Simulation summary

Fm-3m Pt(110) on Fd-3m Ag2MoO4(110) by r2SCAN+rVV10 (remark: this method failed a lab check: work of separation) => ideal work of separation 1.87 J/m^2
Fm-3m NiO (100) deposited on Pm-3m BaSnO3 (100) by r2SCAN+rVV10 => ideal work of separation 2.53 J/m^2, minimum distance across the interface d_min 2.11 angstrom, interface dipole Δ 0.469 eV
In (101)/NaTaO3 (120) interface by r2SCAN+rVV10 (remark: this method failed a lab check: a work of adhesion's change between two substrates) => ideal work of separation 0.360 J/m^2, work of adhesion (limited to the metal's work of cohesion) 0.357 J/m^2, contact angle θ 108 degrees
I4/mcm AgAuF4(100) on Fm-3m MgSe(100) by r2SCAN+rVV10 => ideal work of separation 1.23 J/m^2, minimum distance across the interface d_min 1.88 angstrom, interface dipole Δ 1.50 eV
I4/mcm BaTe2 (112) deposited on I-42d CuInSe2 (110) by r2SCAN+rVV10 => ideal work of separation 0.602 J/m^2, minimum distance across the interface d_min 2.57 angstrom, interface dipole Δ -1.20 eV
Co (0001)/baddeleyite-structured HfO2 (111) interface by r2SCAN+rVV10 (remark: this method failed a lab check: a work of adhesion's change between two substrates) => ideal work of separation 1.30 J/m^2, work of adhesion (limited to the metal's work of cohesion) 1.30 J/m^2, contact angle θ 119 degrees
I4/mmm MoSi2 (101) deposited on P63/mmc MoSe2 (0001), fit 2 by r2SCAN+rVV10 (remark: this method failed a lab check: work of separation) => ideal work of separation 0.358 J/m^2
Cmc21 MoP2 (111) deposited on Pnma Sb2Se3 (100) by r2SCAN+rVV10 (remark: this method failed a lab check: work of separation) => ideal work of separation 0.957 J/m^2